DFT results

| Compound | Symmetry | System | Method | Remark | Result |
|---|---|---|---|---|---|
| K1 La1 Se2 | P6<sub>3</sub>/mmc, No. 194 | - | HSE06 | doubtful: it includes the strain energy of another functional's geometry | energy of formation -2.03 eV/atom |
| Mg3 S4 Zn1 | R-3m, No. 166 | - | PET-OMAD-S (machine-learned potential) | - | mean lattice thermal conductivity at 300 K 2.314 W/(m K); lattice thermal conductivity across the c axis at 300 K 2.403 W/(m K); lattice thermal conductivity along the c axis at 300 K 2.134 W/(m K); mean lattice thermal conductivity at 300 K with a single isotope of each element 2.329 W/(m K) |
| Al3 As2 P1 | P3m1, No. 156 | - | PBEsol | without LO-TO splitting | top optical phonon 427 cm-1 |
| Ag1 Au6 Pd1 | Cmmm, No. 65 | - | PBEsol | - | lowest optical phonon at the zone centre (negative if imaginary) 61.83 cm⁻¹ |
| ScZnAlO4 | R3m | +2.4% uniaxial strain along [0001], other dimensions held | mBJ | - | calculated band gap 4.70 eV |
| Au1 Cu2 Zn1 | I-4m2, No. 119 | - | WC | - | energy of formation -0.15 eV/atom |
| C1 Nb1 Ta1 | P31m, No. 157 | - | r2SCAN+SOC | - | energy of formation -0.65 eV/atom |
| Li2TlGaTe4 | I-4 | -1% uniaxial strain along [001] | PBEsol | without LO-TO splitting | top optical phonon 342 cm-1 |
| Ag2 Ba1 In1 Mg1 | I-4m2, No. 119 | - | PBEsol | - | energy of formation -0.28 eV/atom |
| B2 Ir1 Ti2 | P4/mbm, No. 127 | - | SevenNet-0 (machine-learned potential) | doubtful: it relaxed to a cell whose proportions differ from the given one's by over 8% | shear modulus (Hill average) 88.55 GPa; Young's modulus (Hill average) 238.5 GPa; elastic constant C11 381.6 GPa; elastic constant C12 233.3 GPa; elastic constant C13 222.8 GPa; elastic constant C33 269.7 GPa |
| Ca2 In2 S5 | P-3m1, No. 164 | -1.6% isotropic strain within the (0001) plane | vdW-DF2 | - | lowest optical phonon at the zone centre (negative if imaginary) 22.46 cm⁻¹ |
| Ca1 Cs2 S1 Te1 | Ima2, No. 46 | - | r2SCAN | - | calculated band gap 2.70 eV |
| Heusler Co<sub>2</sub>MnGa | - | -1% isotropic strain within the (111) plane | PBEsol+DMFT | - | largest lasting moment of a d shell in the paramagnet 3.255 μB; largest instantaneous moment of a d shell 3.474 μB |
| Ag2 Cd1 Se2 Si1 Te2 | C2, No. 5 | - | r2SCAN | - | elastic Debye temperature 176.3 K |
| Ag1 Rb1 S4 Y2 | P-6m2, No. 187 | - | rSCAN | - | volume 24.4 Å³/atom |
| Mn2 Sn1 | I4/mmm, No. 139 | - | PET-OMat-S (machine-learned potential) | - | elastic constant C11 54.68 GPa; elastic constant C12 79.65 GPa; elastic constant C13 27.79 GPa; elastic constant C33 117.9 GPa; elastic constant C44 51.91 GPa |
| Mg1 Pd1 Zn2 | P4/mmm, No. 123 | - | PBEsol | - | lowest optical phonon at the zone centre (negative if imaginary) 118.5 cm⁻¹; resistivity from phonons at 300 K (in the basal plane) 5.966 μΩ cm; resistivity from phonons at 300 K (along c) 7.715 μΩ cm; electron-phonon coupling constant λ 0.360; electrons' mean free path at 300 K 13.71 nm |
| Ag1 H3 Na1 | I4/mmm, No. 139 | - | PBEsol | - | volume 10.3 Å³/atom |
| O6 Os2 Sr1 | P-31m, No. 162 | +0.5% isotropic strain within the (0001) plane | r2SCANh | - | volume 13.8 Å³/atom |
| PtNi4 | I4/m | -4.5% uniaxial strain along [110] | r2SCAN | - | net moment 0.69 μB/atom |
| ScRh2NiB | P4/mmm | -1.5% biaxial strain in the (110) plane | HSE06 | without LO-TO splitting | top optical phonon 635 cm-1 |
| BaCa2Br6 | P-31m | +1.2% uniaxial strain along [0001] | r2SCAN | - | calculated band gap 5.47 eV |
| Al1 Ge1 W4 | I422, No. 97 | - | PET-OMAD-S (machine-learned potential) | - | shear modulus (Hill average) 110.9 GPa; Young's modulus (Hill average) 289.9 GPa; elastic constant C11 361.5 GPa; elastic constant C12 237.3 GPa; elastic constant C13 155.5 GPa; elastic constant C33 430.2 GPa |
| Cr1 S1 | P6<sub>3</sub>/mmc, No. 194 | - | r2SCAN | not the ground state | net moment 1.99 μB/atom |
| Al5 In1 N6 | R3, No. 146 | - | PBEsol | - | elastic Debye temperature 746.0 K |
| Mn1 Zn4 Zr1 | F-43m, No. 216 | - | r2SCAN | without LO-TO splitting | top optical phonon 312 cm-1 |
| Al5 Hf1 | Cmmm, No. 65 | uniaxial strain ∥ [001]: +2% | PET-OMat-S (machine-learned potential) | without LO-TO splitting | top optical phonon 292 cm-1 |
| Ge1 Pb1 Se2 Sn2 Te2 | Pm, No. 6 | - | rVV10 | without LO-TO splitting | top optical phonon 173 cm-1 |
| Sc2NiAg | P4/mmm | - | WC | - | density of states within about 0.2 eV of the Fermi level 0.789 states/eV per atom; mean Fermi velocity 4.303 10⁵ m/s |
| Ag1 Pd4 Sr1 | F-43m, No. 216 | - | PBEsol | - | density of states within about 0.4 eV of the Fermi level 0.621 states/eV per atom; shear modulus (Hill average) 40.85 GPa; Young's modulus (Hill average) 110.1 GPa; elastic constant C11 165.8 GPa; elastic constant C12 97.00 GPa; elastic constant C44 45.81 GPa |
| Ba2Ca2Ag4AsP3 | Cm | - | GAM | doubtful: it includes the strain energy of another functional's geometry | energy of formation -0.35 eV/atom |
| Ba1 F6 Ti1 | R-3m, No. 166 | - | optB88-vdW | - | volume 14.7 Å³/atom |